When an inhibitor layer of (dimethylamino)dimethyl(octyl)silane (bound by SiMe2(nOct)(NMe2) + H* → SiC10H23* + C2H7N) on amorphous HfO<sub>2</sub> with 6.7 OH per 100 Å² of surface (1.19 nm² cell, 0.8 molecules per nm²) is calculated with r2SCAN+rVV10 (remark: one patch of a glass that a learned potential made; sensitive to the site; this layer may not form), the mean Si–O bond distance between adsorbate and surface is 1.63 Å, the mean charge of a molecule's largest adsorbed fragment from Bader analysis is 0.81 e and the supercell dipole moment change from the uninhibited surface, positive when the positive end points to the vacuum is -0.05 e Å.